WC-type hafnium monosulfide, Cl_S defect, 1 in 18 / r2SCAN+rVV10 / average DOS within approximately ±0.4 eV of the Fermi level: 0.238 states/eV per atom
InAl₅Sb₆ (P3m1, No. 156), neutral v_Al defect (site 1 of 5), 48-atom cell / PBE0 (remark: doubtful: the moment doesn't fit the electron count, so bands are partly filled on this k-mesh) / computed widest DOS gap near the Fermi level E_F: 0.755 eV / computed electronic gap between occupied and empty levels: 0.000 eV / net μ_spin per cell: 1.5 Bohr magnetons / largest local magnetic moment (spin contribution): 0.266 Bohr magnetons
HfTe3 (P21/m), Nb substituting for Hf, 1 in 8 / optB88-vdW (remark: doubtful: it includes the strain energy of another functional's geometry) / energy of substitution: 1.27 eV
Au₄Al (P2₁3, No. 198) / r2SCAN / computed electronic band gap: 0.00 eV; vs observed: band gap 0 eV (a metal, no gap)
Cu₃FeS₄ (I4̄2m, No. 121), Au_Fe defect, 1 in 4 / PBEsol / average DOS within approximately ±0.4 eV of the Fermi level: 0.655 states/eV per atom / spin polarization P close to the Fermi level: 10.23 % / net μ_spin per cell: 7.886 Bohr magnetons / largest local magnetic moment (spin contribution): 2.478 Bohr magnetons
MoW₂Ge₃Si₃ (Amm2, No. 38) / N12 (remark: doubtful: it includes the strain energy of another functional's geometry) / formation energy from the elements: -0.43 eV atom⁻¹
Li2TlMnBr6 (P-1), (100) surface, 10.4 Å film / HSE06 (remark: doubtful: the cells may differ in a second way, such as a distortion that only some of them made, so their differences needn't come from the stated change) / computed electronic band gap: 1.17 eV
Hf₄ZnN₂S (P6̄m2, No. 187), Se_N defect, 1 in 8 / HSE06 (remark: doubtful: it includes the strain energy of another functional's geometry) / energy of substitution: 3.87 eV
AgAl, (100) film, about 9 Å thick ({110} on the underlying cubic axes), with Ga for the outermost Al / PBEsol / ⟨d_NN⟩: 2.753 Å / thickness d from the bottommost to the topmost atom: 7.184 Å / nearest-neighbour distance from a substitution site to the rest of the slab: 2.764 Å
Mn3Fe3Co (R3m), (11-20) surface, 4.9 Å film / r2SCAN (remark: not the ground state) / net magnetization: 3.25 μB/atom
AgInSe2 (R-3m), Pt substituting for In, 1 in 7 / AM05 (remark: doubtful: it includes the strain energy of another functional's geometry) / energy of substitution: 0.23 eV
A15 V3Pd (Pm-3n), Zn substituting for V, 8.33% Zn / r2SCAN / average DOS within approximately ±0.4 eV of the Fermi level: 1.020 states/eV per atom
CuInSn₂ (P4/mmm, No. 123) / r2SCAN+SOC / average DOS within approximately ±0.2 eV of the Fermi level: 0.413 states/eV per atom
BeLa₃AlS₇ (P6₃, No. 173), Sn_Al defect, 1 in 4 / HISS (remark: doubtful) / computed widest DOS gap near the Fermi level E_F: 1.392 eV
(112̄0) η-Ti₃N₂ surface, 8.9 Å film / PBEsol / average DOS within approximately ±0.2 eV of the Fermi level: 0.610 states/eV per atom
Mo₅Ir₄Rh (P4/mmm, No. 123) / r2SCAN / unit cell dimension a: 2.748 Å / c-axis length: 19.48 Å
Au₂Ag₃ (C2/m, No. 12) / r2SCAN / minimum distance between any two atoms: 2.890 Å
Ba2SrV2O8 (R-3m), neutral Sr interstitial, 26-atom cell / TASK / net μ_spin per cell: 2 Bohr magnetons / largest local magnetic moment (spin contribution): 1.031 Bohr magnetons
HfPtGe (P6̄2m, No. 189) / HISS / computed electronic band gap: 0.00 eV
Ti₃MoRuCo (P4mm, No. 99), neutral Co_Ru defect, 24-atom cell, from the pure elements / r2SCAN+rVV10 / ΔE_f: 1.06 eV
Pb₄Sn₄S₇Se (Pm, No. 6), Ga_Sn defect (site 1 of 4), 1 in 8 / HSE06 (remark: doubtful: this method may have relaxed the cell to another structure than the given one) / computed widest DOS gap near the Fermi level E_F: 0.268 eV
In4Ga2Te3Se3 (P3m1) / r2SCAN+D3(BJ) / unit cell dimension a: 4.090 Å / c-axis length: 25.56 Å
AlB₂ (aluminum diboride) (P6/mmm, No. 191) / r2SCAN+D3(BJ)-ATM / average DOS within approximately ±0.2 eV of the Fermi level: 0.115 states/eV per atom
RhIn4 (P4/mmm), (001) surface, 17.9 Å film / r2SCAN+rVV10 (remark: doubtful: it includes the strain energy of another functional's geometry) / surface energy γ: 0.76 J/m²